First-principles data

beta-Nb2C (space group P-31m) / PBEsol / N(E) within ~0.4 eV of E_F: 0.500 states/eV per atom
Ti6Rh7Al16 (space group Fm-3m), hafnium atom occupying a titanium lattice site (HfTi), on 1 of 6 sublattice sites / HSE12s / N(E) within ~0.4 eV of E_F: 0.414 states/eV per atom